formula  space group  functional  DOS within ~0.2 eV of EF [states/eV per atom]  mean carrier speed at the Fermi energy [10⁵ m/s]
ordered TiSi0.5Ge0.5  Cmmm, orthorhombic  DFT (PBEsol)  0.611  3.389